First-principles data

Y2PdS (space group No. 63) by r²SCAN -> shortest Y–S bond length 2.75 angstrom, shortest Y–Pd bond length 2.84 angstrom
Mg2TiO4 (space group No. 55) by r²SCAN -> second-order elastic constant C44 121 GPa, second-order elastic constant C55 60.7 GPa, second-order elastic constant C66 105 GPa
CsZnGaBr4 (space group No. 11) by r2SCAN+rVV10 -> average QTAIM charge of Cs 0.86 e, average QTAIM charge of Zn 1.01 e, average QTAIM charge of Ga 0.67 e, average QTAIM charge of Br -0.64 e
KMgVO4 (space group R-3) by r²SCAN -> volume per atom 15.2 Å^3/atom
Cu6AlSn (space group No. 25) by r²SCAN -> second-order elastic constant C44 47.2 GPa, second-order elastic constant C55 55.9 GPa, second-order elastic constant C66 60.4 GPa
RbNaHfS3 (space group C2/c) by r2SCAN+rVV10 -> 4p orbital population per Rb atom (occupied states) 6.0, mean energy of the filled rubidium 4p states measured from the valence band edge -10.00 eV, 5d orbital population per Hf atom (occupied states) 2.6, 3p orbital population per S atom (occupied states) 4.9, mean energy of the filled sulfur 3p states measured from the valence band edge -1.72 eV
CrFeIr2 (space group No. 123) by r²SCAN -> DOS at the Fermi level (SOC included) 0.50 per eV per atom, binding energy per atom relative to free atoms (SOC included) 5.46 eV atom⁻¹
Ba2Ti6O11N2 (space group No. 12) by r2SCAN shifted to the HSE06 gap -> E_onset (direct absorption, α = 1/μm) 2.93 eV, computed excess of the optical onset over the energy gap 0.02 eV, E_onset (direct absorption, α = 10/μm) 3.65 eV, α_dir(589 nm) 0.00 per μm, ideal solar cell efficiency for a 0.5 μm thick absorber with direct absorption only 5.3 %
PuB4O8 (space group C2/c) by r2SCAN shifted to the HSE06 gap -> long-wavelength index of refraction 1.95, ε∞ 3.80, optical constant n at 589 nm 2.01, optical birefringence (λ → ∞) 0.078, birefringence at 589 nm 0.103, Abbe value 16
CsIn2PuI6 (space group No. 1) by r2SCAN+U -> net magnetic moment μ 0.50 μB/atom
Cs2SrInSb2 (space group Ibam) by r2SCAN+rVV10 -> ρλ along the worst axis 585 ×10⁻¹⁶ Ω m²
L12 HfRh3 by r²SCAN -> absorption cross section per unit volume of a small sphere in water from 400 to 700 nm 12 μm²/μm³, absorption cross section per unit volume of a small sphere in water from 700 to 1350 nm 3.4 μm²/μm³
KSrFe2I8 (space group No. 1) by r2SCAN+U+rVV10 -> formation energy -0.90 eV atom⁻¹
AgHgI2 (space group No. 2) by r2SCAN+rVV10 -> in-plane electron mass 0.90 m_0, me* (DOS) 1.5 m_0, effective density of states in the conduction band at room temperature 4.4e+19 per cm³, energy separation to the next conduction band 1.44 eV, effective mass of a hole (m*h) 1.1 m_0, mh* (∥ layers) 0.96 m_0
Rb2LiYF6 (space group No. 225) by r²SCAN -> 4p orbital population per Rb atom (occupied states) 5.9, mean energy of the filled rubidium 4p states measured from the valence band edge -6.71 eV, 4d orbital population per Y atom (occupied states) 1.1, mean energy of the filled yttrium 4d states measured from the valence band edge -1.41 eV, 2p orbital population per F atom (occupied states) 5.7, mean energy of the filled fluorine 2p states measured from the valence band edge -0.78 eV
Nb3SeBr7 (space group P3m1) by r2SCAN + SOC -> spin splitting of the valence band 4 meV, conduction-band spin splitting 4 meV, conduction-band spin-splitting coefficient α 0.05 eV Å